{"compound": "Pd(100) [Fm-3m]/BaO(100) [Fm-3m] stack, lattice match 2", "method": "r2SCAN+rVV10", "shortest distance across the interface [Å]": 2.21, "interface dipole [eV]": 2.87}
{"compound": "Cu3Au(110) [Pm-3m]/Mg3Nb6O11(11-20) [P-3m1] stack", "method": "r2SCAN+rVV10", "shortest distance across the interface [Å]": 1.91, "interface dipole [eV]": 1.22}
{"compound": "BaCu4S3(010) [Cmcm]/Si(100) [Fd-3m] stack, lattice match 2", "method": "r2SCAN+rVV10", "shortest distance across the interface [Å]": 3.37, "interface dipole [eV]": -2.72}
{"compound": "Nb2AlC(0001) [P63/mmc]/Ba4Ta2O9(10-10) [P63/m] stack, lattice match 2", "method": "r2SCAN+rVV10", "shortest distance across the interface [Å]": 1.99, "interface dipole [eV]": 3.28}
{"compound": "Ir2Si(010) [Pnma]/SiO2(10-10) [P3221] stack", "method": "r2SCAN+rVV10", "shortest distance across the interface [Å]": 1.69}
{"compound": "LaTe(100) [Fm-3m]/CdCl2(0001) [R-3m] stack", "method": "r2SCAN+rVV10", "shortest distance across the interface [Å]": 3.06, "interface dipole [eV]": -1.22}
{"compound": "TaSb2(001) [C2/m]/CdS(11-20) [P63mc] stack, lattice match 2", "method": "r2SCAN+rVV10", "shortest distance across the interface [Å]": 2.44, "interface dipole [eV]": -0.880}
{"compound": "FeCo(110) [Pm-3m]/NaHF2(01-12) [R-3m] stack", "method": "r2SCAN+rVV10", "shortest distance across the interface [Å]": 2.29, "interface dipole [eV]": 1.82}
{"compound": "ZrSiS(001) [P4/nmm]/ZnSnP2(100) [I-42d] stack", "method": "r2SCAN+rVV10", "shortest distance across the interface [Å]": 2.17, "interface dipole [eV]": 0.482}
{"compound": "Mo3Ga(110) [Pm-3n]/Sr3GeO(100) [Pnma] stack", "method": "r2SCAN+rVV10", "shortest distance across the interface [Å]": 2.18, "interface dipole [eV]": 2.04}
{"compound": "DyH2(110) [Fm-3m]/InGaSb2(112) [P-4m2] [zincblende (110)] stack", "method": "r2SCAN+rVV10", "shortest distance across the interface [Å]": 2.88, "interface dipole [eV]": -2.33}
{"compound": "Fm-3m Cu(111) on Pnma Ca2SiO4(110)", "method": "r2SCAN+rVV10", "shortest distance across the interface [Å]": 3.04, "interface dipole [eV]": 1.90}